Calculated properties

According to r2SCAN+rVV10, an unsupported 2-cation-layer Hf$_{0.5}$Zr$_{0.5}$O$_{2}$ (010) slab cleaved from the monoclinic P21/c phase (alternating Hf/Zr atomic layers, clean surfaces) (remark: not checked against measurements; it may have no barrier to the lower form; only metastable) has an average Bader charge on the cations of cation plane 1, counting from the surface of higher vacuum energy of 2.58 e and an average Bader charge on the cations of cation plane 2, counting from the surface of higher vacuum energy of 2.55 e.
At the scalar-relativistic r2SCAN level, an isolated pair of neutral Tc and Rh atoms (lowest electronic state found) shows a HOMO energy at 0.7 Å of -4.53 eV, a HOMO energy at 0.8 Å of -4.08 eV, a HOMO energy at 0.9 Å of -4.30 eV, a HOMO energy at 1 Å of -4.28 eV, a HOMO energy at 1.1 Å of -3.63 eV and a HOMO energy at 1.2 Å of -3.69 eV.
According to r²SCAN, an O atom (neighbours Ga at 1.81 Å (which has 4 O), Ga at 1.84 Å (4 O), Ga at 2.27 Å (4 O); 2.72 Å from the defect) at an O vacancy holding one H (charge 0; as H on metal; the missing O was bonded to 2 Ga and 1 Zn; nearest metals Ga at 1.8 Å, Ga at 2.0 Å, Zn at 2.1 Å, Ga at 2.9 Å and Ga at 3.6 Å) in amorphous In-Ga-Zn-O (In:Ga:Zn = 1:4:1) (remark: not checked against measurements; a learned potential made the glass; it may ionize in a larger cell; this form is never the stable one in HSE06) has a ¹⁷O Fermi contact term of -137 MHz, a ¹⁷O hyperfine coupling A$_{xx}$ (smallest-magnitude principal value) of -130 MHz, an intermediate-magnitude ¹⁷O A-tensor principal component of -131 MHz and a principal ¹⁷O HFCC (largest in magnitude) of -149 MHz.
According to GGA-PBEsol, cubic rocksalt (B1) ZnO with sodium and aluminum substituting 16.7% and 16.7% of the cations, respectively (σ = 0, single SQS configuration, Zn$_{32}$Na$_{8}$Al$_{8}$O$_{48}$) (remark: the same calculation in r2SCAN+rVV10 missed its lab check) has an E − E$_{wz}$ of 58.9 meV per formula unit.
According to RPA@PBEsol//r2SCAN+rVV10, CH$_{4}$/Si(100)-p(2×2), clean surface with buckled dimers (non-dissociative adsorption, θ = 0.85 nm⁻²) (remark: the same calculation in CCSD(T)-corrected RPA+rSE missed its lab check) has a binding energy to the surface (negative if bound) of -0.11 eV.
According to r²SCAN, a native platinum interstitial in PtAl$_{2}$ (space group Fm$\bar{3}$m) (lowest-energy non-dumbbell interstitial found, in an open site) has an Ω$_{rel}$ (supercell size: 96 sites) of 5.2 Å^3 and a Bader charge on the interstitial Pt atom of -1.74 e.
At the GGA-PBEsol level, the asymmetric 61° grain boundary (1 -1 0 1)/(8 -3 -5 -7) in hcp Ru (remark: not checked against measurements) shows a grain-boundary energy γ$_{GB}$ of 2.29 J/m^2.
According to r2SCAN+rVV10, the reaction SiH2(g) + CH3* → CH2(SiH3)* (insertion in a surface bond) at a surface C atom on otherwise H-terminated 4H-SiC(000$\bar{1}$) (neighbouring C atom carrying H, lateral cell area 0.98 nm²) has a zero-point vibrational energy (ZPVE) correction to the barrier height, measured from the adsorbed state of -0.06 eV.
According to r²SCAN, interstitial Cu in monoclinic HfO2 (space group P21/c) (net spin 0 μB at charge +3 and 1 μB at charge +2) (remark: the host also self-traps holes; such energies were too low in their lab check) has a vertical photoionization energy for hole emission from charge state +3 of 1.23 eV.
At the PBE0-D3(BJ) level, the gas-phase reaction Si(NMe2)3 → Si(NMe2)2 + NMe2 shows a Si-L bond length in the reactant (L = leaving ligand, bound through N) of 1.728 angstrom, a total Wiberg-Mayer bond index to the leaving ligand of 0.89, a relaxed force constant of the dissociating bond of 370 N/m, a sum of Bader atomic charges over the leaving ligand in the reactant of -0.76 e and an unrelaxed electronic dissociation energy of 252 kJ/mol.
At the PBEsol (partly with r2SCAN force constants) + T-matrix and Boltzmann transport level, Mg on Ga's site in zinc-blende GaAs (space group F-43m) (charge -1, no free-carrier scattering) (remark: the same calculation in r2SCAN missed its lab check on dopants that give free carriers; the defect's scattering is probably a little low) shows a defect density required to reduce the lattice thermal conductivity by 10% at room temperature of 2.2e+19 cm^-3 and a defect density required to reduce the lattice thermal conductivity by 50% at room temperature of 3.9e+20 cm^-3.
According to ωB97M-V//PBE0-D3(BJ), the gas-phase reaction Zn(OAc)2 → Zn(OAc) + OAc (remark: not checked against measurements) has a BDE at 298 K of 440.1 kJ/mol, a Gibbs energy change on reaction at 298 K and 1 bar of 384 kJ/mol, a Gibbs energy change on reaction at 500 K and 1 bar of 343 kJ/mol and a Gibbs energy change on reaction at 700 K and 1 bar of 303 kJ/mol.
At the PBEsol ΔSCF on r2SCAN+rVV10 geometries level, a surface Al atom (bonded to 6 Ru and 3 Al, and to 2 C of the adsorbate; 0.3 Å below the adsorbate-free surface's top heavy atom) beside reacted thiophene (rearranged) on bare RuAl(110) (coverage 1.00 per nm²) (remark: its lab check passed, but had no case like this; its calibration, in a metal, may not carry over; other products may be lower) shows an Al 2p3/2 core-level binding energy (CLBE, Fermi-level reference, aligned to one measured peak) of 72.00 eV.
According to B2GP-PLYP-D3(BJ)//ωB97X-D3(BJ), the gas-phase ion-pair formation e⁻ + FeCpEt(CO) → FeEt(CO)⁺ (rearranged) + Cp⁻ + e⁻ (remark: not checked against measurements; a ground state's spin is unsure) has a thermochemical threshold at 0 K of 9.05 eV.
At the RPBE//rev-vdW-DF2 level, the elementary step CHCNH* + * → CNH* + CH* on Rh(111) shows a forward activation barrier from the adsorbed reactant of 0.72 eV.
According to r2SCAN+rVV10, one Ni atom on free-standing pristine monolayer 1H-WSe$_{2}$, at 6% biaxial tension (at the relaxed adatom position) has a Bader charge on the Ni atom of -0.06 e, a μ_Ni (Hirshfeld) of 0.00 μB, a total magnetic moment of 0 μB, a distance of closest approach between Ni and Se atoms of 2.34 angstrom and a distance of closest approach between Ni and W atoms of 2.36 angstrom.